Simulation summary

[MACE-MPA-0+D3(BJ) (machine-learned potential)] As4 Hg2 Si1 Sn1 (I-4, #82): ΔEf = 0.05 eV/atom
[PET-OMat-S (machine-learned potential)] ScAgZrS4 (Imma): ΔEf = -1.40 eV/atom
[PBEsol] Cu8TeSe3S4 (P1): ΔEf = -0.05 eV/atom
[r2SCAN+rVV10] Se1 Sn1 Te1 Zn1 (P63mc, #186): ΔEf = -0.40 eV/atom
[r²SCAN] Pd2Zn5 (P4/mbm): ΔEf = -0.33 eV/atom
[r²SCAN] Ca1 Hg1 O2 (P63/mmc, #194): ΔEf = -1.92 eV/atom
[PBEsol] N4 Ti1 V1 Zr1 (Cmc21, #36): ΔEf = -1.45 eV/atom
[r²SCAN] Hf1 Sc1 Zn2 (Fm-3m, #225): ΔEf = -0.29 eV/atom